We ran r2SCAN on the P_N defect in hexagonal TaWN2 (P-6m2) (site fraction 1/18) and found that its substitution energy E_sub is 1.95 eV.

When the Te_Br defect in hexagonal Be2YN2Br (P-6m2) (site fraction 1/4) is calculated with PET-OMat-S (machine-learned potential), the substitution energy E_sub is 1.06 eV.

When the Nb_Hf defect in rhombohedral tetratantalum hafnium pentacarbide (HfTa4C5) (R-3m) (site fraction 1/4) is calculated with r2SCAN, the substitution energy E_sub is 1.05 eV.

We ran PBE on the Nb_Ta defect in ferroelectric lithium tantalate (R3c) (site fraction 1/8) and found that its substitution energy E_sub is 0.58 eV.

When the P_S defect (site 1 of 3) in trigonal HfZrS3Se (P3m1) (site fraction 1/12) is calculated with PBE+D3(BJ), the substitution energy E_sub is 2.63 eV.

When Mn substituting for Ti (site 3 of 3) in Ti3VAl2C2 (P3m1) (1 in 12) is calculated with PET-OMat-S (machine-learned potential), the substitution energy E_sub is 1.24 eV.

We ran PBE+D3 on the In_Zn defect in rhombohedral SnZnTe2 (R3m) (site fraction 1/7) and found that its substitution energy E_sub is 0.34 eV.

We ran PET-MAD-S 1.6 (machine-learned potential) on Pb substituting for Sb (5-fold site) in ThSb2 (Cmme) (under +1.5% of biaxial strain in the (110) plane, 1 in 16) and found that its substitution energy E_sub is 1.67 eV.

When Te substituting for P in Al2PAs (P-4m2) (1 in 8) is calculated with SevenNet-l3i5 (machine-learned potential), the substitution energy E_sub is 0.60 eV.

When the Au_Zn defect (site 2 of 2) in monoclinic Zn2InAl3O8 (Cm) (site fraction 1/4) is calculated with PBE, the substitution energy E_sub is 4.78 eV.

We ran PBE on Cl substituting for O (site 1 of 8) in Hf2ZrTiO8 (Pm) (1 in 16) (remark: doubtful) and found that its substitution energy E_sub is 4.02 eV.

When the As_Se defect in 1T-tin(IV) selenide (P-3m1) (site fraction 1/18) is calculated with PET-MAD-S 1.6+D3(BJ) (machine-learned potential) (remark: doubtful: it relaxed to a cell whose proportions differ from the given one's by over 8%), the substitution energy E_sub is 1.73 eV.

When the S_Cl defect in hexagonal HCdOCl (P6_3mc) (site fraction 1/8) is calculated with PBEsol (remark: doubtful: it includes the strain energy of another functional's geometry), the substitution energy E_sub is 2.70 eV.

When Ca substituting for Y in YSc2InN4 (I-4m2) (1 in 4) is calculated with PBEsol, the substitution energy E_sub is 2.57 eV.

We ran r2SCAN on the P_Ge defect in trigonal Si2CGe (P3m1) (site fraction 1/9) and found that its substitution energy E_sub is -0.73 eV.

When P substituting for Se (next to 3 W) in TaWSe4 (P-6m2) (1 in 16) is calculated with PET-OMAD-S (machine-learned potential) (remark: doubtful: it includes the strain energy of another functional's geometry), the substitution energy E_sub is 0.94 eV.

When P substituting for Se (next to 3 Cd and 3 Sn) in SnCd2Se2Te (P3m1) (1 in 8) is calculated with PBE (remark: doubtful: it includes the strain energy of another functional's geometry), the substitution energy E_sub is 1.16 eV.

We ran PBEsol on the F_O defect in rutile stannic oxide (+2% (001) epitaxial strain, dopant fraction 1/16) and found that its substitution energy E_sub is -0.16 eV.

We ran LDA on the Sc_Mo defect (site 2 of 2) in trigonal NbWMo2S8 (P3m1) (site fraction 1/6) (remark: doubtful: it includes the strain energy of another functional's geometry) and found that its substitution energy E_sub is 0.12 eV.

When Sb substituting for Se (site 2 of 3) in W2SSe3 (P3m1) (1 in 12) is calculated with PBE (remark: doubtful: it includes the strain energy of another functional's geometry), the substitution energy E_sub is 2.24 eV.

We ran PBEsol on the N_Se defect in trigonal Cd2ZnSeTe2 (P3m1) (site fraction 1/4) and found that its substitution energy E_sub is 3.14 eV.

When the Cd_Zn defect in rhombohedral IGZO (InGaZnO4) (R3m) (site fraction 1/7) is calculated with LDA (remark: doubtful: it includes the strain energy of another functional's geometry), the substitution energy E_sub is 1.24 eV.

We ran MACE-MPA-0 (machine-learned potential) on Sn substituting for Al (6-fold site) in Al2SiO5 (Pnnm) (1 in 8) and found that its substitution energy E_sub is 5.06 eV.

When the Hf_Ti defect (site 1 of 2) in monoclinic Ti3CN2 (C2/m) (site fraction 1/15) is calculated with PBEsol, the substitution energy E_sub is 0.30 eV.

When the Ge_Sb defect (site 2 of 2) in trigonal Ga3As2Sb (P3m1) (site fraction 1/6) is calculated with PBE, the substitution energy E_sub is 0.32 eV.

We ran MACE-MPA-0 (machine-learned potential) on the As_S defect in trigonal ordered NbS0.5Se1.5 (P3m1) (site fraction 1/4) (remark: doubtful: it includes the strain energy of another functional's geometry) and found that its substitution energy E_sub is 1.94 eV.

We ran PET-OMat-S (machine-learned potential) on the Ta_Hf defect in orthorhombic perovskite strontium hafnate (Pnma) (site fraction 1/8) and found that its substitution energy E_sub is 2.32 eV.

We ran r2SCAN+D3(BJ)-ATM on the Sc_Ti defect in orthorhombic TiTaSi4 (F222) (site fraction 1/6) (remark: doubtful: it includes the strain energy of another functional's geometry) and found that its substitution energy E_sub is 0.56 eV.

We ran PBEsol on the Y_V defect in orthorhombic VTiSi2 (Cmmm) (site fraction 1/8) and found that its substitution energy E_sub is 0.08 eV.

When the P_S defect (next to 3 Mo) in hexagonal SnMoS4 (P-6m2) (site fraction 1/16) is calculated with PBE+D3(BJ), the substitution energy E_sub is 1.35 eV.

We ran PBE on the P_S defect in monoclinic Al4Te2SeS (Pm) (site fraction 1/4) and found that its substitution energy E_sub is 1.74 eV.

When Sb substituting for Si in CuGa2SiN4 (P-6m2) (1 in 4) is calculated with PBEsol (remark: doubtful), the substitution energy E_sub is 3.10 eV.